Computed values

Crystal & System & Theory & Remark & Oxygen 1s ionisation energy referred to the adsorbate-free surface's vacuum level after calibration against a single measured line [eV] & Binding energy offset of the oxygen 1s photoemission peak from the substrate's own peak [eV] \\
\hline
α-cristobalite SiO2(101) with 4.9 single silanols per nm² & surface O atom (bonded to H and Si, and to Al of the adsorbate; 0.1 Å below the adsorbate-free surface's top heavy atom) beside the adsorbed product of the step O-AlEt2* + H2O → O-AlEt(OH)* + C2H6 (earlier: AlEt3 monomer binds at O-H and loses Et as C2H6), coverage 0.61 per nm² & PBEsol ΔSCF on r²SCAN+rVV10 geometries & its lab check passed, but had no case like this; the product may have lower forms & 539.87 & 1.93 \\